DFT results

| crystal | space group | system | method | result |
|---|---|---|---|---|
| Ni2PO5 | Fddd | As substituting for P, 1 in 4 | PBEsol+DMFT | largest lasting moment of a d shell in the paramagnet 1.517 μB; largest instantaneous moment of a d shell 1.705 μB |
| Zr3Co2PtAl3 | P-62m | - | PBEsol+DMFT | largest lasting moment of a d shell in the paramagnet 0.177 μB; largest instantaneous moment of a d shell 1.455 μB; mass enhancement of the quasiparticles 1.179 |
| Fe4Ge | - | (110) film, about 9 Å thick, with Co for the outermost Fe | PBEsol+DMFT | largest lasting moment of a d shell in the paramagnet 2.163 μB; largest instantaneous moment of a d shell 2.525 μB |
| Pt3Ag2 | - | (0001) film, ca. 12 Å thick, outermost platinum exchanged for ruthenium | PBEsol+DMFT | largest lasting moment of a d shell in the paramagnet 0.815 μB; largest instantaneous moment of a d shell 1.809 μB; mass enhancement of the quasiparticles 1.710 |